With r²SCAN+rVV10, we obtain for bismuth arsenide (BiAs) (Pnma) (no spin) an E$_{form}$ of 0.00 eV per atom.
Calculations on Mg$_{2}$Sc$_{2}$Se$_{5}$ (C222) with r²SCAN+rVV10 yield an E$_{form}$ of -1.75 eV per atom.